Calculated properties

DFT (r2SCAN) run on BaRaZrSnO6 [F-43m] finished: highest zone-center phonon frequency of the computed cell = 754.0 1/cm, energy of mixing ΔE_mix (reference states: Ra2ZrSnO6 and Ba2ZrSnO6, both in space group Fm-3m) = 1.711 meV/atom
r2SCAN-L run on WRu2Ni [P4/mmm, no. 123], uniaxial strain ∥ [001]: +2%, transverse dimensions constant finished: theoretical electronic band gap = 0.0 eV
PET-OMat-S (machine-learned potential) run on ordered In0.5Al0.5BP2 [Pmm2, no. 25], at 7.5 GPa finished: V/N = 16 A^3/atom
DFT (PBEsol) run on TiNb2 [P63/mmc, no. 194] finished: formation energy = 0.1 eV per atom